| Formula | Case | Functional | Remark | Result |
|---|---|---|---|---|
| Ru(cyclo[CCHCHCHCH])Cp adsorbed on Ru/Si-terminated CsCl-type RuSi(110) | - | rev-vdW-DF2 | - | shortest Ru–Si bond length between adsorbate and surface 2.38 Å; nearest-neighbour distance from adsorbate Ru to surface Ru 2.83 Å; shortest C–Ru bond length between adsorbate and surface 2.17 Å; max. Ru-C bond length (adsorbate) 2.28 Å; max. C-C bond length (adsorbate) 1.49 Å |
| RuCp2 adsorbed on bare Si(100), with buckled dimers (p(2×2)) | coverage 0.85 per nm², intact | r2SCAN+rVV10 | partly dissociated, with a bond stretched by over 18% | shortest bond from adsorbate Ru to surface Si 2.40 Å; shortest bond from adsorbate C to surface Si 1.91 Å; largest adsorption-induced change in Ru-C bond length 0.690 Å; largest Δr(C–C) upon adsorption 0.102 Å; largest adsorption-induced change in C-H bond length 0.024 Å |